Computed values

ferroelectric orthorhombic HfO2, O monovacancy, charge +1, spin 1/2, on the O site with 3 Hf at a mean 2.10 Å, about C1 symmetry, nucleus: Hf with 6 O at 2.03 to 2.18 Å, 3.9 Å from the atom with the most spin | DD-PBE0 on HSE06 geometries (remark: the electron may be partly the host's own) | atomic spin population (Voronoi partitioning) 0.183 electrons
Si, Fe–H complex (Fe_i–H_i), charge 0, spin 3/2, about Cs symmetry, nucleus: Si with 1 H at 1.58 Å, 3 Si at 2.32 to 2.39 Å and 1 Fe at 2.39 Å, 2.39 Å from the atom with the most spin | DD-PBE0 on HSE06 geometries | atomic spin population (Voronoi partitioning) 0.035 electrons
4H-SiC, vacancy–H complex (V_Si–H_i), 4H polytype, charge -1, spin 1, on the hexagonal site of Si, about C3v symmetry, nucleus: Si with 4 C at 1.88 to 1.89 Å, 4.65 Å from the atom with the most spin, mean of 3 alike | DD-PBE0 on HSE06 geometries | atomic spin population (Voronoi partitioning) 0.003 electrons
beta-Si3N4 in P63/m, C on Si's site next to C on Si's site, charge -1, spin 1/2, about C1 symmetry, nucleus: Si with 4 N at 1.72 to 1.76 Å, 2.77 Å from the atom with the most spin | HSE (remark: this charge is never the stable one) | atomic spin population (Voronoi partitioning) 0.018 electrons | s-orbital spin population in the atom's PAW sphere 0.006 electrons | local p-channel spin population (PAW-sphere projection) 0.008 electrons | d-projected spin magnetization within the atom's PAW sphere 0.003 electrons